r²SCAN+rVV10 predicts that ordered BaAgAs0.5P0.5 [P-6m2] (at 300 K) has a 50% quantile of the κL-weighted phonon frequency distribution for a 100 nm grain size of 58 cm^-1 and a 90% quantile of the κL-weighted phonon frequency distribution for a 100 nm grain size of 101 cm^-1.
r2SCAN meta-GGA gives Hf2TiNi2Rh2As4 [Pm] (at 600 K) a 50% quantile of the κL-weighted phonon frequency distribution for a 100 nm grain size of 54 cm^-1 and a 90% quantile of the κL-weighted phonon frequency distribution for a 100 nm grain size of 97 cm^-1.
r2SCAN meta-GGA gives BaMgAsF [P4/nmm] (at 300 K) a 50% quantile of the κL-weighted phonon frequency distribution for a 100 nm grain size of 77 cm^-1 and a 90% quantile of the κL-weighted phonon frequency distribution for a 100 nm grain size of 241 cm^-1.
r²SCAN+U gives LiCo2O4 [P2/m] (at 600 K) a 50% quantile of the κL-weighted phonon frequency distribution for a 100 nm grain size of 198 cm^-1 and a 90% quantile of the κL-weighted phonon frequency distribution for a 100 nm grain size of 486 cm^-1.